r2SCAN gives the V_O (q = 0) defect (6-fold site) in ZnRuSr2O6 (I4/m) (relative to the pure elements, supercell of 40 atoms) a formation enthalpy of 1.2 eV.